DFT results

We ran MS2 on As5P3 (P1) (P1 order with 42% unlike pairs) (remark: doubtful: it includes the strain energy of another functional's geometry) and found that its energy relative to the P1 order with 75% unlike pairs is -14.54 meV/atom.

When Cs4Se2TeS3 (Cc) (P1 chemical order, 62% hetero-pairs) is calculated with LDA (remark: doubtful: it includes the strain energy of another functional's geometry), the energy relative to the P1 order with 75% unlike pairs is -4.235 meV/atom.